LDA (VWN) gives ThAu intermetallic [Cmcm, orthorhombic] (lattice parameters set to ThRh values) a density of states within about 0.2 eV of the Fermi level of 0.896 states/eV per atom and a mean Fermi velocity of 4.079 10⁵ m/s.
optB88-vdW predicts that CoCuGeSi [Pmc2₁, orthorhombic] (uniaxial [010] strain of +2.4%, laterally clamped) has a density of states within about 0.2 eV of the Fermi level of 0.350 states/eV per atom.
rSCAN gives Mn₃Pt₃Ni₂ intermetallic [P4mm, tetragonal] (remark: not the ground state) a density of states within about 0.2 eV of the Fermi level of 0.414 states/eV per atom, a spin polarisation near the Fermi level of -12.65 % and a largest spin moment on one atom of 3.876 μB.
LDA+SOC gives copper magnesium cadmium arsenide (Cu₃Mg₂CdAs₄) [P4̄2m, tetragonal] a density of states within about 0.2 eV of the Fermi level of 0.451 states/eV per atom.